[r2SCAN] Y3SiS2 in Immm, (103) surface, ending in Y3SiS2 over Y3SiS2: surface energy = 0.76 J/m²